compound	method	distance to the nearest Au atom (at its lowest site) [Å]	height above the clean surface's outermost atom (at its lowest site) [Å]	Bader charge (at its lowest site) [e]	magnitude of its Hirshfeld spin moment (at its lowest site) [μB]
one adsorbed Ag atom on an Au(100) substrate	r2SCAN+rVV10	2.72	1.69	0.24	0.00